Computed values

At the MACE-MPA-0 (machine-learned potential) level, orthorhombic SrSc2ZrO6 (Pmc21, no. 26) (remark: without LO-TO splitting) shows an ω_max(Γ) of 649 cm^-1.